Computed values

Task: estimate the DD-r2SCANH result for Mg2GeSiSb4 (I-4).
Answer: theoretical band gap 1.1 eV

Task: estimate the r2SCAN meta-GGA result for alpha-GeTe (at 2 GPa).
Answer: lattice constant a 4.148 Å, lattice constant c 10.65 Å, density 6.285 g/cm³, mean distance to the nearest neighbour 2.803 Å, shortest distance from Te to its first shell of neighbours 2.803 Å and longest distance from Te to its first shell of neighbours 3.181 Å
Experimentally, GeTe (R3m) at ambient pressure has a density of 6.14 g/cm³. Experimentally, GeTe (rhombohedrally distorted NaCl type, R3m) at ambient pressure has a = 4.19, c = 10.6 Å.